First-principles data

When CCaCdPd₆ (No. 99) is calculated with DFT (r2SCAN), the formation enthalpy is -0.30 eV/atom.